| Compound | Symmetry | Method | Remark | Energy of mixing ΔE_mix (reference states: ScOI and ScOBr, both in space group C2/m) [meV per atom] |
|---|---|---|---|---|
| Sc2O2IBr | C2/m, No. 12 | r2SCANh | doubtful: it includes the strain energy of another functional's geometry | 12.84 |